rhombohedral O₆ScTi₂V (space group R3, No. 146) by DFT (PBEsol) -> net spin moment 0.2 μB/atom
orthorhombic Ge₃PdRu₅ (space group Amm2, No. 38) by hybrid DFT (HSE06) -> theoretical bandgap energy 0.0 eV
monoclinic C₂H₆Zn (space group P2₁/c, No. 14), at the lattice parameters of C₂H₆Cd by HSE06+D3 -> theoretical direct gap E_g,dir 5.536 eV
Ta3Nb3W4Mo4 (space group Amm2), Amm2 order with 33% unlike pairs by DFT (r2SCAN) -> V/N 17 Å³/atom